{"compound": "Ru", "space_group": "P63/mmc", "system": "Cl-O pair (Cl off-centre on a vacant Ru site and interstitial O), 96-site supercell", "method": "RPBE on rescaled r²SCAN geometries", "remark": "not checked against measurements; may include binding to the vacancy beside Cl; the interaction reaches far, so further shells and periodic images may matter; only an order of magnitude, with no vibrational entropy", "equilibrium log₁₀[c_pair/(c_1 c_2)] in dilute solution at 100 °C (c_1 and c_2 for unpaired atoms, all concentrations per host atom)": 18.7, "equilibrium log₁₀[c_pair/(c_1 c_2)] in dilute solution at 400 °C (c_1 and c_2 for unpaired atoms, all concentrations per host atom)": 10.2}